Q: What does HSE give for magnesium metastannate [Pnma]?
A: The calculated band gap is 4.0 eV.
Measurements on MgSnO3 (phase not stated) find an optical gap of 3.38 eV (film, direct allowed, spray-deposited from 1:1 Mg:Sn solution, annealed at 500 C, Tauc plot).

Task: estimate the r2SCAN+D3(BJ) result for the magnesium mercury oxide MgHgO2 [R-3m].
Answer: calculated band gap 2.4 eV

Q: What does HSE give for CdSnSeTe [Pmc2_1] (using the SnGeSeTe cell parameters)?
A: The calculated band gap is 0.0 eV.

Q: What does HSE12 give for Ga4ZnP4S [R3m] ((11-20) in-plane biaxial strain of +1%)?
A: The calculated band gap is 2.5 eV.

Task: estimate the HSE result for L12 Pt3Hf [Pm-3m] ((001) in-plane biaxial strain of -0.75%).
Answer: calculated band gap 0.0 eV

Task: estimate the HSE result for AgKPo [P4/nmm].
Answer: calculated band gap 0.8 eV

Q: What does GW (G₀W₀@HSE06) give for MgCa5SSe5 [Cm]?
A: The calculated band gap is 4.1 eV.

Task: estimate the AM05 result for Ta4Nb3 [P6/mmm] (-3.6% biaxial strain in the (0001) plane).
Answer: calculated band gap 0.0 eV

Q: What does r²SCAN give for the zinc indium sulfide Zn5In2S8 [I-4m2]?
A: The calculated band gap is 2.0 eV.
When Zn5In2S8 (hexagonal) is measured, the band gap is 2.84 eV.

Task: estimate the HSE result for the sodium rhodium sulfide NaRhS2 [P-3m1] (+2% uniaxial deformation along [11-20]).
Answer: calculated band gap 2.0 eV

Q: What does LDA give for zinc-blende beryllium sulfide?
A: The calculated band gap is 2.9 eV.
Experiment gives it a band gap of 5.5 eV.

Q: What does r²SCAN give for CdMg3SeTe3 [R3m] (at 2 GPa)?
A: The calculated band gap is 1.9 eV.

Task: estimate the r2SCAN+D3(BJ) result for the titanium zirconium germanide TiZrGe [Ima2].
Answer: calculated band gap 0.0 eV

Task: estimate the HSE06+D3 result for silicon tetrafluoride [I-43m] (at a pressure of 2 GPa).
Answer: calculated band gap 10.3 eV

Task: estimate the HISS result for Zn3Pd2NiRh3Al3 [Imm2].
Answer: calculated band gap 0.0 eV

Q: What does GW (G₀W₀@HSE06) give for the aluminum gallium oxide Al3GaO4 [P1] (+1.2% uniaxial deformation along [001])?
A: The calculated band gap is 4.4 eV.

Task: estimate the vdW-DF-cx result for Tl2YLaTe3S [Pm].
Answer: calculated band gap 1.1 eV

Task: estimate the BEEF-vdW result for Zn2HgSeTe2 [Imm2] (remark: doubtful: the gap is so narrow that the bands may be crossed or inverted).
Answer: calculated band gap 0.1 eV

Q: What does mBJ give for the cesium potassium cobalt selenide CsK2Co3Se6 [C2/m]?
A: The calculated band gap is 1.4 eV.

Task: estimate the HSE result for the lithium silver sulfide LiAgS [Pmn2_1].
Answer: calculated band gap 1.9 eV

Task: estimate the evGW0@r2SCAN result for ScZn3InO6 [R3m] (at 2 GPa).
Answer: calculated band gap 3.3 eV

Task: estimate the r2SCAN0 result for CdBaBO3F [P-6] (using the BaZnBO3F cell parameters).
Answer: calculated band gap 5.5 eV

Task: estimate the r2SCAN-L result for Zr2GeC [R3m].
Answer: calculated band gap 0.0 eV

Task: estimate the r²SCAN result for Ba3SiS4O [R3m].
Answer: calculated band gap 3.3 eV